First-principles data

Sr$_2$MnZrSe$_5$ in Cmc2$_1$, orthorhombic
functional: r2SCAN+rVV10 shifted to the HSE06 gap
refractive index for 589 nm light polarised parallel to the a-axis: 3.32
refractive index for 589 nm light polarised parallel to the b-axis: 3.41
refractive index along the c axis at 589 nm: 3.03